formula	system	theory	transverse strain in the plane [%]
ZrSnSe4	sheet, uniaxial ε = -0.5% along the shortest lattice translation	DFT-PBEsol	0.220
TiSSe	sheet, -2.4% in-plane uniaxial strain perpendicular to the shortest lattice vector	DFT-PBEsol	0.530
BiScSeTe2	sheet, uniaxial ε = +4.8% along the shortest lattice translation	DFT-PBEsol	-1.045
CdMnCl4	sheet, -2% in-plane uniaxial strain perpendicular to the shortest lattice vector	DFT-PBEsol	0.678
SnPt2SSe5	sheet, +0.5% in-plane uniaxial strain perpendicular to the shortest lattice vector	DFT-PBE	-0.103
Y2C2IBr	sheet, +2% uniaxial strain along a shortest lattice vector	DFT-PBE	-0.221
SnGeBi4Te8	sheet, uniaxial ε = +1% along the shortest lattice translation	DFT-PBEsol	-0.243
TiBr3	sheet, +0.75% uniaxial strain along a shortest lattice vector	DFT-PBEsol	-0.127
MoReSe4	sheet, -1.6% in-plane uniaxial strain perpendicular to the shortest lattice vector	DFT-PBE	0.371
WSSe	sheet, +1% in-plane uniaxial strain perpendicular to the shortest lattice vector	DFT-PBEsol	-0.178
WSe2	sheet, +6% in-plane uniaxial strain perpendicular to the shortest lattice vector	DFT-PBEsol	-1.419
MgSn2O3	sheet, uniaxial ε = +2% along the shortest lattice translation	DFT (LDA)	0.013
Hf2TiSe6	sheet, uniaxial ε = -1% along the shortest lattice translation	DFT (r2SCAN)	0.202
LuNbS6	sheet, -1.5% uniaxial strain in its plane, at right angles to a shortest lattice vector	DFT-PBEsol	0.154
WMoS2Se2	sheet, uniaxial ε = +3.2% along the shortest lattice translation	DFT-PBE	-0.739
HfZrSn4S12	sheet, +2% uniaxial strain along a shortest lattice vector	DFT-PBE	-0.529
Hf2Zr2Se4Te3S	sheet, +2% uniaxial strain along a shortest lattice vector	DFT-PBEsol	-0.476
TaTeSe	sheet, +0.8% in-plane uniaxial strain perpendicular to the shortest lattice vector	DFT (r2SCAN)	-0.262